CsPbCl2Br (P4/mmm, #123), +2.4% biaxial strain in (100), no Poisson relaxation; PBEsol+D3(BJ); energy relative to the unstrained structure 7.901 meV atom⁻¹; mean in-plane stress σ_∥ (positive = tensile) 1.439 GPa
K4Sb2O5 (Amm2), -3.6% uniaxial strain along [001], other dimensions held; PET-OMat-S (machine-learned potential); energy relative to the unstrained structure 3.480 meV atom⁻¹; axial stress under uniaxial loading (tensile positive) -1.623 GPa
4H-SiC (P63mc), +3.6% shear strain between [11-20] and [1-100]; PBE; energy relative to the unstrained structure 8.265 meV atom⁻¹; shearing stress (τ) 7.017 GPa
Ga2Al2SbPAs2 (Aem2), -4.5% biaxial strain in the (010) plane, other dimensions held; GFN1-xTB (tight binding); energy relative to the unstrained structure 48.71 meV atom⁻¹; mean in-plane stress σ_∥ (positive = tensile) -8.073 GPa